HfIrSi (Pnma): calculated and measured properties

Superconducting temperature. Calculations give 4.2 K with isotropic Eliashberg theory in PBEsol, 4.3 K with anisotropic Eliashberg theory in PBEsol, 7.1 K with anisotropic Eliashberg theory in r2SCAN and 6.7 K with isotropic Eliashberg theory in r2SCAN. Measurements give 3.5 K (C37 (Co2Si type)).